Simulation summary

Crystal	Space group	Case	Functional	Energy relative to the unstrained cell [meV/atom]	Uniaxial stress, positive in tension [GPa]
MnP-type tungsten phosphide	Pnma	uniaxially strained by +1.5% along [010]	PET-OMAD-S (machine-learned potential)	2.386	3.534